{"compound": "Cd3SeTe2", "space_group": "Imm2", "system": "(010) facet, 6.7 Å film", "method": "LAK", "remark": "doubtful: it includes the strain energy of another functional's geometry", "γ_surf [J/m2]": 0.31}